formula & space group & expt. & theory & result \\
\hline
rhombohedral SrAl2O4 (strontium aluminate) & R-3m & - & r2SCAN & density 2.38 g/cm³; energy above competing phases 134 meV/atom; cohesive energy 6.10 eV/atom \\
cubic YbTh31 & Pm-3m & - & PBEsol & density 12.62 g/cm³; energy above competing phases 16 meV/atom; states at Fermi level 1.31 per eV per atom \\
tetragonal YNi2Ge2 & I4/mmm & - & r2SCAN & density 7.34 g/cm³; energy above competing phases -44 meV/atom; cohesive energy 4.95 eV/atom; states at Fermi level 0.61 per eV per atom \\
HfTiO4 & P-421m & HfTiO4 (Pbcn): density = 7.21 g/cm³ & r2SCAN & density 7.01 g/cm³; energy above competing phases 49 meV/atom; cohesive energy 7.25 eV/atom \\